Simulation summary

Y2Ti2O5Se2 [I4/mmm, no. 139] / r²SCAN / total (electronic + ionic) dielectric constant: 43.2
CsGaS3 [P21/c, no. 14] / r2SCAN and r2SCAN+rVV10 / total (electronic + ionic) dielectric constant: 7.4
BaNb2O6 [Pbam, no. 55] / r²SCAN / total (electronic + ionic) dielectric constant: 95.5; vs experimental value: BaNb2O6 (hexagonal): static permittivity = 42 (ceramic, at microwave frequencies)
MgScON [P4/mmm, no. 123] / r²SCAN / total (electronic + ionic) dielectric constant: 27.3
Sr2Fe2OSe2F2 [I4/mmm, no. 139] / r2SCAN and HSE06 / total (electronic + ionic) dielectric constant: 15.1
chalcopyrite AgGaSe2 / r2SCAN and r2SCAN+rVV10 / total (electronic + ionic) dielectric constant: 10.4; vs experimental value: static permittivity = 12 (single crystal, along c, unclamped)
LiYSe2 [R-3m, no. 166] / r²SCAN / total (electronic + ionic) dielectric constant: 18.8
Ag3PdF6 [P21/c] / r2SCAN and HSE06 / total (electronic + ionic) dielectric constant: 7.9
Ca4Bi2O [I4/mmm] / r2SCAN and r2SCAN+rVV10 / total (electronic + ionic) dielectric constant: 25.8
CsDyZnTe3 [Cmcm, no. 63] / r2SCAN and r2SCAN+rVV10 / total (electronic + ionic) dielectric constant: 11.5
Cr(N2H5)2(SO4)2 [P-1, no. 2] / r2SCAN+rVV10 and HSE06 / total (electronic + ionic) dielectric constant: 6.2
CH10AlFN2O6P2 [Cmcm] / r2SCAN and r2SCAN+rVV10 / total (electronic + ionic) dielectric constant: 5.1